Within PBE+D3(BJ), Cl substituting for Se in beta-GaSe in P63/mmc (under +2.4% of biaxial strain in the (0001) plane, 1 in 16) (remark: doubtful) is found to have a substitution energy of 0.48 eV.